With RPBE//rev-vdW-DF2, we obtain for CH2(ads) → CH(ads) + H(ads) on the Mo(321) surface an ETS − EIS, with the adsorbed reactant as initial state of 0.48 eV. With optB88-vdW//rev-vdW-DF2, we obtain for the step with initial state cyclo[CCHCH(O)CHCHCH]* and final state CHCCHCHCHCHO* on Ru (0001) (remark: the same calculation in rev-vdW-DF2 missed its lab check) an ETS − EIS, with the adsorbed reactant as initial state of 0.84 eV.